| formula | system | method | remark | result |
|---|---|---|---|---|
| SiIN(C(CH<sub>3</sub>)(NCH<sub>3</sub>))(CH<sub>3</sub>)* → SiN(C(CH<sub>3</sub>)(NCH<sub>3</sub>))(CH<sub>3</sub>)* + I* over NiSi(010), Ni/Si termination, axes b < a < c | - | RPBE//rev-vdW-DF2 | not checked against measurements | reaction energy for separately adsorbed reactants and products -0.54 eV |
| Hf(CH<sub>3</sub>)<sub>2</sub>* dissociation to Hf(CH<sub>2</sub>)(CH<sub>3</sub>)* + H* over Si-terminated HfSi(210) (lattice constants b < c < a) | - | RPBE//rev-vdW-DF2 | this method puts whole depositions too far uphill | reaction energy for separately adsorbed reactants and products 0.70 eV |
| the reaction Ru(acac)2(CO)2* → Ru(acac)(CO)2* + acac* on Al-terminated RuAl(100) | acac: acetylacetonate | optB88-vdW//rev-vdW-DF2 | this method puts whole depositions too far uphill | reaction energy for separately adsorbed reactants and products -1.50 eV |
| F-transfer step from adsorbed IrF<sub>2</sub> to the Ir(100) surface, IrF<sub>2</sub>* → IrF* + F* | - | r²SCAN+rVV10//rev-vdW-DF2 | this method puts whole depositions too far uphill | reaction energy for separately adsorbed reactants and products -0.83 eV |
| reaction TaF<sub>5</sub>* → TaF<sub>4</sub>* + F* on Al-terminated Al<sub>3</sub>Ta(110) precovered with 2.9 C<sub>2</sub>H<sub>5</sub> per nm² | simulation cell of 1.4 nm² in the surface plane | rev-vdW-DF2 | this method puts whole depositions too far uphill | reaction energy for separately adsorbed reactants and products -0.11 eV |
| reaction Si2H6* → 2 SiH3* on Ni-terminated δ-Ni2Si(100) (axes b < a < c) precovered with 2.9 PF3 per nm² | simulation cell of 1.05 nm² in the surface plane | RPBE//rev-vdW-DF2 | not checked against measurements; the layer rearranges into a higher form than its reference, and a lower one may exist; it may split as it lands | reaction energy for separately adsorbed reactants and products -0.46 eV |
| F atom transfer from adsorbed SiFCH3 to the Si-terminated Mo5Si3(110) surface, leaving SiCH3* | - | rev-vdW-DF2 | not checked against measurements | reaction energy for separately adsorbed reactants and products 0.29 eV |
| (2×1)-reconstructed Si<sub>0.5</sub>Ge<sub>0.5</sub>(100) surface with each dimer atom terminated by one chlorine atom | etch step (*Si)GeCl3 + H(g) → *Si• + GeHCl3(g) (H• breaking the last Ge-Si back bond, from the Ge side; once the site has reacted with 2 Cl2), at a site with one Ge that starts bonded to Cl at 2.18, Cl at 2.18, Cl at 2.20, Cl at 2.77 and Si at 2.53 Å, whose 2.53 Å bond breaks, 1.22 nm² cell | RPBE//r²SCAN+rVV10 | not checked against measurements; includes the strain of a crowded layer; may include the relief of strain in an etched pit; one random arrangement of the alloy; other bonds change too | ΣE(isolated products) − ΣE(isolated reactants) -5.36 eV |
| amorphous-phase La<sub>2</sub>Si<sub>2</sub>O<sub>7</sub> | reaction La-O + H2 → La-H + H-O of one molecule with one La-O bond, at one 2.36 Å bond selected for low transition-state and product energies, attacked La coordinated by 7 O, leaving O by 3 La, La–O–La angles of 109° and 110° to the breaking bond | r²SCAN+rVV10 | this method missed its lab check on reaction energies; a learned potential made the glass; other bonds change too; the search is unsure in glasses with a metal; the attacked bond doesn't fully break | E(product) − E(empty glass) − E(free molecule) -0.24 eV |
| N<sub>2</sub>O* → N<sub>2</sub>* + O* on Ru(0001) with 1.9 chd per nm² | 1.59 nm² cell, chd: 1,3-cyclohexadiene | RPBE//rev-vdW-DF2 | not checked against measurements | reaction energy for separately adsorbed reactants and products -2.77 eV |
| reaction Al(C2H5)2(Cp)* → Al(C2H5)2* + (Cp)* on Al/Cu-terminated η2-CuAl(001) (axes b < c < a) | - | rev-vdW-DF2 | this method puts whole depositions too far uphill; an adsorbate's ring lies on the surface, and has nearly left its metal | reaction energy for separately adsorbed reactants and products -0.36 eV |
| organosilicate glass (SiCOH) with CH3/Si = 1/3 (Si<sub>30</sub>C<sub>10</sub>O<sub>55</sub>H<sub>30</sub> model) | reaction Si-O + HBr → Si-Br + H-O of one molecule with one Si-O bond, single typical site: bond length 1.62 Å, Si under attack with 4 O neighbors, departing O with 2 Si neighbors and a bond angle of 137° | r²SCAN+rVV10 | this method missed its lab check on reaction energies; the glass is a bond-switching model; the attacked bond doesn't fully break | E(product) − E(empty glass) − E(free molecule) 1.22 eV |
| amorphous-phase GeSe<sub>2</sub> | reaction Se-Se + CH3OH → Se-OCH3 + H-Se of one molecule with one Se-Se bond, representative site, Se–Se bond 2.34 Å, attacked Se bound to 1 Se and 1 Ge, leaving Se bound to 1 Se and 1 Ge at 98° to the bond | PBE0-D3(BJ) on r²SCAN+rVV10 geometries | the same calculation in r2SCAN+rVV10 missed its lab check on reaction energies; a learned potential made the glass; counted from a lower form of the glass | E(product) − E(empty glass) − E(free molecule) 1.05 eV |
| elementary step SiHCl<sub>3</sub>* → SiHCl<sub>2</sub>* + Cl* on the Si termination of Mo<sub>3</sub>Si(110) at 5.9 nm⁻² I precoverage | simulation cell of 1.35 nm² in the surface plane | optB88-vdW//rev-vdW-DF2 | not checked against measurements; an adsorbed state may be short-lived | reaction energy for separately adsorbed reactants and products 1.74 eV |
| the reaction SiCl3* → SiCl2* + Cl* on Rh(100) | - | optB88-vdW//rev-vdW-DF2 | not checked against measurements | reaction energy for separately adsorbed reactants and products -0.87 eV |
| formation of Mo(NH)(PF<sub>3</sub>)<sub>2</sub>* and PF<sub>3</sub>* from Mo(NH)(PF<sub>3</sub>)<sub>3</sub>* on the Mo/N-terminated (001) facet of β-phase Mo<sub>2</sub>N | - | optB88-vdW//rev-vdW-DF2 | this method puts whole depositions too far uphill | reaction energy for separately adsorbed reactants and products -0.02 eV |
| amorphous-phase WO<sub>3</sub> | reaction W-O + H2 → W-H + H-O of one molecule with one W-O bond, minimum from a search over such bonds | PBE0-D3(BJ) on r²SCAN+rVV10 geometries | the same calculation in r2SCAN+rVV10 missed its lab check on reaction energies; a learned potential made the glass; its cells are open ones, with large voids; the search is unsure in glasses with a metal; reducing the cations instead may be far more favourable; the attacked bond doesn't fully break | E(product) − E(empty glass) − E(free molecule) -0.59 eV |
| elementary step HCOOH* → CHOH* + O* on CO-covered Mo(110) with 7.1 preadsorbed CO per nm² | simulation cell of 1.12 nm² in the surface plane | RPBE//rev-vdW-DF2 | not checked against measurements | reaction energy for separately adsorbed reactants and products -0.85 eV |
| surface reaction Co(PF<sub>3</sub>)<sub>3</sub>_ads → Co(PF<sub>3</sub>)<sub>2</sub>_ads + PF<sub>3</sub>_ads at the Co/Si-terminated (110) surface of CoSi<sub>2</sub> | - | optB88-vdW//rev-vdW-DF2 | this method puts whole depositions too far uphill | reaction energy for separately adsorbed reactants and products -0.28 eV |
| H loss from SiH<sub>2</sub>Cl<sub>2</sub>* to form SiHCl<sub>2</sub>* and H* on the Si-terminated (112) facet of tetragonal-phase WSi<sub>2</sub> already carrying 14.5 Si adatoms per nm² | simulation cell of 1.24 nm² in the surface plane | r²SCAN+rVV10//rev-vdW-DF2 | not checked against measurements; the surface itself rearranges; the layer rearranges into a lower form than its reference; an adsorbed state may be short-lived; the search may have missed a lower arrangement of the layer | reaction energy for separately adsorbed reactants and products -1.33 eV |
| 1-dimethylamino-2-propoxide (dmap*) + HCOOH* → 1-dimethylamino-2-propanol (Hdmap*) + HCOO* on Ni(111) | Hdmap: 1-dimethylamino-2-propanol, dmap: 1-dimethylamino-2-propoxide | r²SCAN+rVV10//rev-vdW-DF2 | not checked against measurements | reaction energy for separately adsorbed reactants and products 0.24 eV |
| amorphous InGaZnO4 | reaction Zn-O + CH3OH → Zn-OCH3 + H-O of one molecule with one Zn-O bond, at one 1.97 Å bond picked for a low transition state, with the attacked Zn bonded to 4 O, and the leaving O to 2 Zn and 2 In at angles of 84°, 113° and 166° to the bond | r²SCAN on r²SCAN+rVV10 geometries | the same calculation in r2SCAN+rVV10 missed its lab check on reaction energies; a learned potential made the glass; other bonds change too; the search is unsure in glasses with a metal | E(product) − E(empty glass) − E(free molecule) 0.98 eV |
| H-Si(110) surface with each top Si atom singly terminated | etch step H(g) → H (on the site's neighbour Si), with the surface's Si-Si parted (the first reaction of H• near the Si-Si chain bond of (*Si)(*SiH)2SiH), periodic slab with a lateral area of 1.25 nm² | rev-vdW-DF2//r²SCAN+rVV10 | not checked against measurements | product energy relative to the separated reactants -1.03 eV |
| the reaction H2O* + I* → HI* + OH* on Al-terminated Ni2Al3(10-11) | - | rev-vdW-DF2 | not checked against measurements | reaction energy for separately adsorbed reactants and products 0.69 eV |